Cu₃Zn₂O₅ (No. 166) was studied in r²SCAN (remark: doubtful: it includes the strain energy of another functional's geometry), where its formation energy equals -0.9 eV/atom.

Within r²SCAN, Cs2PbCuBr6 (Fm-3m) is found to have a formation energy of -1.4 eV/atom.

Within MACE-MPA-0+D3(BJ) (machine-learned potential), In₃GaSb₄ (No. 215) is found to have a formation energy of -0.1 eV/atom.

Within PBEsol, NaLiCr₂F₈ (No. 71) is found to have a formation energy of -2.7 eV/atom.